Calculations on OH⁻ attack in aqueous solution that breaks the Si–Si bond of Si(OH)-Si at a (111)-type corner of a ten-atom silicon cage passivated with hydrogen (1 M etchant, 3 more waters treated explicitly, associative channel) with B3LYP-D4/C-PCM (remark: this method missed its lab check) yield a ΔG at 25 °C from the lower to the upper of the two points defining the ωB97M-V barrier of 74.2 kJ/mol.
Calculations on the aqueous cleavage of the Si-H bond of Si(GeH3)3-H (a cluster model of SiGe) by water (helped by H3PO4) (3 further explicit waters, etchant at 1 mol/L, direct path with no adduct) with B3LYP-D4/C-PCM (remark: this method missed its lab check) yield a ΔG at 25 °C from the lower to the upper of the two points defining the ωB97M-V barrier of 147.8 kJ/mol.
With B3LYP-D4/C-PCM, we obtain for F⁻ attack on a Ti(OH)3-OTi(OH)3 cluster representing TiO2 with Ti–O bond rupture in aqueous medium (extra explicit waters: 6, etchant: 1 M, path: new group binds to the metal first) (remark: this method missed its lab check; the metal has fewer neighbors than in many solids, so may react far more easily than its film; the metal may hold too few waters; ωB97M-V's barriers on metals are below measured ones; forms with a further bridge, which can be much lower, were left out) a ΔG at 25 °C from the lower to the upper of the two points defining the ωB97M-V barrier of 51.5 kJ/mol.
With B3LYP-D4/C-PCM, we obtain for the aqueous cleavage of the Ge-Ge bond of GeH(GeH3)2-GeH3 (a cluster model of germanium) by F⁻ with NH4⁺ (3 further explicit waters, etchant at 1 mol/L, its parts already together, direct path with no adduct) (remark: this method missed its lab check; ωB97M-V's barriers for Ge and SiGe are far above those from measured etch rates) a ΔG at 25 °C from the lower to the upper of the two points defining the ωB97M-V barrier of 165.4 kJ/mol.